Calculated properties

a-SiO2 with a surface OH coverage of 4.1 per nm², HfI4 adsorbed on a full inhibitor layer of acetic acid (bound by AcOH + OH* → C2H3O2* + H2O; 3.4 per nm²), less one molecule per cell,, surface cell area 1.45 nm² by transition-state theory on optB88-vdW//r2SCAN+rVV10 (remark: not checked against measurements; one patch of a glass that a learned potential made; the slab has a lower form; with estimated vibrations) → Arrhenius activation energy of molecular desorption (250 °C) 1.41 eV, log10 of the rate constant of molecular desorption in s⁻¹ (150 °C) 1.4, log10 of the rate constant of molecular desorption in s⁻¹ (250 °C) 4.6, log10 of the rate constant of molecular desorption in s⁻¹ (350 °C) 6.8